Calculated properties

We ran DFT-PBEsol on In3Pd2 (space group P-3m1, No. 164) (-2% [11-20] uniaxial strain) and found that its lowest ω_opt(Γ) (< 0 if imaginary) is 91.76 cm^-1.
We ran DFT-r2SCAN on Ag2MnSnSe4 (space group I-42m) (on the lattice of Ag2CdSnSe4) and found that its lowest ω_opt(Γ) (< 0 if imaginary) is 37.28 cm^-1.
We ran r2SCAN+D3(BJ) on hafnium trisulfide (space group P21/m, No. 11) and found that its lowest ω_opt(Γ) (< 0 if imaginary) is 73.18 cm^-1.
When Mg2GeO4 (space group P-3m1) is calculated with DFT-r2SCAN, the lowest ω_opt(Γ) (< 0 if imaginary) is 129.7 cm^-1, the average ε_∞ is 2.974, the zero-frequency electronic refractive index (directional average) is 1.725 and the birefringence n_∥ − n_⊥ relative to the optic axis is 0.063. In the lab, Mg2GeO4 (spinel, Fd-3m) shows a refractive index of 1.768 (at 589 nm).
We ran DFT-r2SCAN on Tl4CdSb4S (space group R3m, No. 160) and found that its lowest ω_opt(Γ) (< 0 if imaginary) is 18.31 cm^-1.
When ZnHg2MgCd2S6 (space group Cm, No. 8) (-2% biaxial strain parallel to (001)) is calculated with DFT-PBEsol, the lowest ω_opt(Γ) (< 0 if imaginary) is 21.66 cm^-1.
When Al2CoY (space group Cmcm, No. 63) (+1.5% [100] uniaxial strain) is calculated with DFT-r2SCAN, the lowest ω_opt(Γ) (< 0 if imaginary) is 112.8 cm^-1.
When ordered Cs0.5Rb0.5LiTe (space group P4mm, No. 99) is calculated with r2SCAN+D3(BJ)-ATM, the lowest ω_opt(Γ) (< 0 if imaginary) is 53.31 cm^-1, the average ε_∞ is 4.212, the zero-frequency electronic refractive index (directional average) is 2.052 and the birefringence n_∥ − n_⊥ relative to the optic axis is -0.080.
We ran bond-order (force field) on wurtzite gallium(III) arsenide (space group P63mc, No. 186) and found that its lowest ω_opt(Γ) (< 0 if imaginary) is 93.54 cm^-1.
When Zn3PbSe4 (space group P-43m, No. 215) is calculated with DFT-HSE06, the lowest ω_opt(Γ) (< 0 if imaginary) is 45.98 cm^-1.
When RuCu2Al (space group Pmmm) is calculated with PET-OMAD-S (machine-learned potential), the lowest ω_opt(Γ) (< 0 if imaginary) is 128.6 cm^-1.
When Cu3Rh2 (space group I4/mmm, No. 139) is calculated with DFT-PBEsol, the lowest ω_opt(Γ) (< 0 if imaginary) is 96.79 cm^-1.